First-principles data

Q: What does DFT (r2SCAN) give for CoGaS [#31]?
A: The density of electronic states g(E) within roughly 0.2 eV on either side of the Fermi level is 0.333 states/eV per atom.

Q: What does DFT (PBEsol) give for Ti3TaN [#221] (on the lattice of Hf3TaN)?
A: The density of electronic states g(E) within roughly 0.2 eV on either side of the Fermi level is 0.702 states/eV per atom.